{"compound": "CH3CH2CH3(ads) → CH3CHCH3(ads) + H(ads) on the W(110) surface", "method": "harmonic transition-state theory on r2SCAN+rVV10//rev-vdW-DF2", "remark": "the same calculation in rev-vdW-DF2 missed its lab check on barriers", "log10 of the forward rate constant in s⁻¹ at 200 °C": 7.4, "log10 of the forward rate constant in s⁻¹ at 300 °C": 8.3, "log10 of the forward rate constant in s⁻¹ at 400 °C": 8.9, "log10 of the reverse rate coefficient in s⁻¹ per surface site at 300 °C, for unit coverages of the reacting species": 2.9, "log10 γ at 300 °C, γ = reaction probability per gas-surface collision": -3.0}
{"compound": "surface reaction OCHC(C)CHO_ads → CCCHO_ads + HCO_ads over Ir(100)", "method": "harmonic transition-state theory on rev-vdW-DF2", "remark": "this method missed its lab check on barriers", "log10 of the forward rate constant in s⁻¹ at 200 °C": 3.1, "log10 of the forward rate constant in s⁻¹ at 300 °C": 4.7, "log10 of the forward rate constant in s⁻¹ at 400 °C": 5.9, "log10 of the reverse rate coefficient in s⁻¹ per surface site at 300 °C, for unit coverages of the reacting species": 3.1}
{"compound": "transfer of one hydrogen atom from SiH4* to the surface, leaving SiH3*, on NiSi(111) (Ni/Si-terminated, 8.6 preadsorbed CO/nm²)", "system": "periodic surface cell of 1.16 square nanometres", "method": "harmonic transition-state theory on RPBE//rev-vdW-DF2", "remark": "the surface itself rearranges; the layer rearranges into a higher form than its reference, and a lower one may exist; the barrier may be too low, as DFT didn't follow the whole path; the reactant is unbound in this method, so this means little", "log10 of the forward rate constant in s⁻¹ at 200 °C": -6.9, "log10 of the forward rate constant in s⁻¹ at 300 °C": -3.8, "log10 of the forward rate constant in s⁻¹ at 400 °C": -1.5}
{"compound": "the reaction Al(N(CH3)2)(Me-amd)* → Al(N(CH3)2)* + Me-amd* on Al/Cu-terminated η2-CuAl(001) (axes b < c < a)", "system": "Me-amd: N,N'-dimethylacetamidinate", "method": "harmonic transition-state theory on rev-vdW-DF2", "remark": "this method missed its lab check on barriers; the saddle has no imaginary mode on a rigid slab; DFT didn't follow the whole path", "log10 of the forward rate constant in s⁻¹ at 200 °C": 0.1, "log10 of the forward rate constant in s⁻¹ at 300 °C": 2.2, "log10 of the forward rate constant in s⁻¹ at 400 °C": 3.7, "log10 of the reverse rate coefficient in s⁻¹ per surface site at 300 °C, for unit coverages of the reacting species": 0.2}